First-principles data

crystal  symmetry  case  method  remark  result
Na14MnFeO9  P3  -  PBE+U  -  maximum spin magnetic moment on a single atom 4.520 μ_B
Al$_2$SiO$_5$  #15  -  GGA-PBEsol  doubtful: it includes the strain energy of another functional's geometry  E − E(P$\bar{1}$) 50.28 meV atom⁻¹
La$_2$ScFeO$_6$  #148  at 10 GPa  r²SCAN  doubtful: the run may have ended in a false, metastable or unconverged electronic or spin state  average volume per atom 11.5 Å^3/atom
ordered CdSe$_{0.5}$Te$_{0.5}$  #115  -  PBE+D3(BJ)  -  average volume per atom 31.3 Å^3/atom